[r2SCAN] interstitial Au in amorphous HfO2, charge +1, mean over cells' lowest sites (remark: a learned potential made the glass): Bader charge of Au = 0.41 e, net spin moment = 0.0 Bohr magnetons